Calculated properties

* CrTa2NbN4 (R3m): MACE-MPA-0 (machine-learned potential) energy of formation -0.8 eV/atom